DFT results

PBEsol gives TiNbCo6 (space group P4/mmm) (-1.5% biaxial strain in the (001) plane) a DOS within ~0.2 eV of EF of 1.101 states/eV per atom, an E(ε) − E(0) of 5.953 meV/atom and a mean biaxial stress (tension positive) of -5.581 GPa.
vdW-DF-cx gives Ge₅Si (space group #119) (remark: doubtful: the gap is so narrow that the bands may be crossed or inverted) a theoretical Eg of 0.13 eV.